DFT results

- CoNi2Ge (P4/mmm): PBEsol average volume per atom 11 Å³/atom
- KHf2PbO6 (C2/c, monoclinic), fixed KTi2PbO6 cell: r2SCAN average nearest-neighbor distance ⟨d_NN⟩ 2.035 Å, average distance from the Hf site to its 4 nearest neighbors 1.938 Å
- ZnNi5 (Cmmm, orthorhombic), under uniaxial strain of +1.5% in the [100] direction: HSE06 theoretical E_gap 0.0 eV
- Y4As3Bi (Cmmm, orthorhombic): PET-OMat-S (machine-learned potential) G_VRH 41.56 GPa, aggregate Young's modulus Y (VRH) 103.6 GPa, Hill-averaged Poisson ratio 0.247, polycrystalline longitudinal sound velocity 4.467 km s⁻¹, polycrystalline transverse sound velocity 2.590 km s⁻¹, Debye temperature derived from elastic moduli 287.2 K
- Co3GaC (Pm-3m, cubic): PBEsol (remark: doubtful: the average over energy may be far from the value at the Fermi level itself, and can even change the other way) near-Fermi-level density of states (DOS, window half-width ≈ 0.2 eV) 0.552 states/eV per atom
- Hf3Rh2AuAl3 (P-62m): SevenNet-0 (machine-learned potential) (remark: doubtful: it relaxed to a cell whose proportions differ from the given one's by over 8%) bulk modulus B 155 GPa
- Co2B (P63/mmc), on the lattice of Pt2B: PBEsol theoretical E_gap 0.0 eV [measured: unstrained Co2B (I4/mcm): band gap 0 eV (a metal, no gap)]
- AgPSe (Pnma, orthorhombic), (001) in-plane biaxial strain of +0.8%: LDA theoretical E_gap 0.0 eV
- In3S4 (C2/m, monoclinic): r2SCAN average distance from the In site to its 6 nearest neighbors 2.691 Å
- Sr2MnNbO6 (Fm-3m, cubic), initial space group I4/mmm: r2SCAN (remark: doubtful: the cell's symmetry or starting geometry may have kept it from a lower structure) ΔE (vs. Fm-3m phase) 0.00 meV per atom
- Ag2AuIn (P4/mmm, tetragonal): r2SCAN bulk modulus B 102 GPa
- TlGeTe3 (P21/m): PBEsol (remark: doubtful: the cell's symmetry or starting geometry may have kept it from a lower structure) average volume per atom 29 Å³/atom
- Ag8In3Sn (R3m, rhombohedral), uniaxial ε_[0001] = +3%, ε_⊥ = 0: HSE12 theoretical E_gap 0.0 eV
- BeAs2 (C2/c, monoclinic): revTPSS average volume per atom 19 Å³/atom
- BaPdP2 (Cmcm, orthorhombic): PET-MAD-S 1.6 (machine-learned potential) E_form -0.9 eV/atom
- HoSe (I4/mmm, tetragonal), uniaxial ε_[100] = +3%, ε_⊥ = 0: LDA magnetization M 0.0 Bohr magnetons per atom
- VMoSiC3 (P3m1, trigonal): PET-MAD-S 1.6 (machine-learned potential) elastic stiffness constant C44 62.99 GPa, Hill-averaged Poisson ratio 0.318, polycrystalline longitudinal sound velocity 8.054 km s⁻¹, polycrystalline transverse sound velocity 4.159 km s⁻¹, Debye temperature derived from elastic moduli 613.8 K
- Mg3Al3Si2TaO14 (P321): r²SCAN-L (remark: doubtful) effective mass of electrons 3.71 m0
- D022 NbPd3, (001) in-plane biaxial strain of +1.2%: LDA near-Fermi-level density of states (DOS, window half-width ≈ 0.2 eV) 0.468 states/eV per atom, Fermi-surface average of v_F 4.570 10⁵ m/s, energy relative to the unstrained structure 4.157 meV per atom, half-trace of the in-plane stress tensor (compression negative) 3.768 GPa
- PdNi2Si4 (R-3m, rhombohedral): MACE-MPA-0 (machine-learned potential) average volume per atom 14 Å³/atom
- DyHO2 (P21/m, monoclinic), fixed SmHO2 cell: PBEsol magnetization M 1.2 Bohr magnetons per atom
- Fe5Sn (C2/m, monoclinic), spin-unpolarized: r2SCAN average volume per atom 12 Å³/atom
- Mg2Cd2HgTe5 (Cm, monoclinic): PET-MAD-S 1.6 (machine-learned potential) bulk modulus B 37 GPa
- Ta4AlGe (I422): PET-OMAD-S (machine-learned potential) bulk modulus B 184 GPa